formula & symmetry & case & theory & remark & result \\
\hline
Ba2SrBi2 & Cmc21 & - & HSE06 + SOC & - & intrinsic σ/τ along the a axis at 600 K 0.0012 ×10¹⁸ per Ω m s; intrinsic σ/τ along the a axis at 900 K 0.041 ×10¹⁸ per Ω m s; intrinsic b-axis conductivity per unit relaxation time (σb/τ) at T = 600 K 0.00033 ×10¹⁸ per Ω m s; intrinsic b-axis conductivity per unit relaxation time (σb/τ) at T = 900 K 0.011 ×10¹⁸ per Ω m s; σcc/τ at zero doping and T = 600 K 0.00063 ×10¹⁸ per Ω m s; σcc/τ at zero doping and T = 900 K 0.018 ×10¹⁸ per Ω m s \\
Y5AgSe8 & F-43m & - & r2SCAN+rVV10 & - & one-dimensional rms displacement of Ag atoms at 0 K 0.050 Å; one-dimensional rms displacement of Y atoms at 0 K 0.043 Å; one-dimensional rms displacement of Se atoms at 0 K 0.045 Å \\
Ca3Al2Si2 & Immm & - & r²SCAN & - & one-dimensional rms displacement of Ca atoms at 0 K 0.054 Å; one-dimensional rms displacement of Al atoms at 0 K 0.056 Å; one-dimensional rms displacement of Si atoms at 0 K 0.056 Å \\
Mn(PF6)2 & P-1 & - & HSE06 & - & ion-clamped dielectric constant 1.98; refraction index 1.41; birefringence 0.010; reflectance R (hν < Eg) 0.028; electronic dipole polarizability 10.0 Å³ per formula unit \\
selenium(IV) oxide & P42/mbc & - & r2SCAN+rVV10 and r2SCAN & - & position of the strongest Raman peak 874 1/cm; integrated intensity of the strongest Raman line as a percentage of the total 28; absolute Raman efficiency of the dominant peak 890 ×10⁻⁹ per cm per sr; spectrally integrated Raman efficiency (all bands) 3200 ×10⁻⁹ per cm per sr; directionally averaged high-frequency permittivity 3.92 \\
Cs2SnAs2 & Ibam & holes & HSE06 + SOC & - & thermopower S with 1e+18 carriers/cm³ at 600 K 617 uV/K; thermopower S with 1e+19 carriers/cm³ at 600 K 420 uV/K; thermopower S with 1e+20 carriers/cm³ at 600 K 234 uV/K; thermopower S with 1e+21 carriers/cm³ at 600 K 103 uV/K \\
Mg2HgCdSe4 & I-42m & - & r2SCAN+rVV10 & without LO-TO splitting & highest phonon wavenumber at q = 0 (without LO–TO splitting) 283 1/cm \\
scandium(III) chloride & R-3 & - & r2SCAN+rVV10 & - & one-dimensional rms displacement of Sc atoms at 298 K 0.142 Å; one-dimensional rms displacement of Cl atoms at 298 K 0.158 Å \\
V2Se9 & C2/c & - & r2SCAN+rVV10 and PBEsol+U & - & band center of the strongest IR absorption 87 1/cm; integrated IR intensity (strongest peak) 146 km/mol; total IR intensity 589 km/mol; wavenumber of the highest-lying longitudinal polar phonon 345 1/cm \\
tungstic oxide & P21/c & at 300 K & r²SCAN & - & median mean free path of heat-carrying phonons 17 nm; median speed of heat-carrying phonons 2.9 km s⁻¹; τ_median of heat-conducting phonons 4.9 ps \\
Ca6AlN5 & P63/mcm & hole-type charge carriers & r2SCAN + SOC & The undoped crystal's own electrons and holes change the coefficient by 10 μV/K or more up to 10¹⁹ per cm³ at 900 K, and the second set's often at heavier doping and lower temperature too. Those values, of which some even have their sign reversed, hang on the gap, and on giving electrons and holes the same relaxation time. r2SCAN usually makes a gap too narrow. HSE06 gives these bands a gap of 1.50 eV & thermopower S with 1e+18 carriers/cm³ at 900 K -316 uV/K; thermopower S with 1e+19 carriers/cm³ at 900 K 524 uV/K; thermopower S with 1e+20 carriers/cm³ at 900 K 404 uV/K; thermopower S with 1e+21 carriers/cm³ at 900 K 212 uV/K \\
barium nitride hydride & R-3m & - & r²SCAN & - & ion-clamped dielectric constant 5.98; ionic dielectric constant 69.3; refraction index 2.44; birefringence 0.142; reflectance R (hν < Eg) 0.176; electronic dipole polarizability 14.3 Å³ per formula unit \\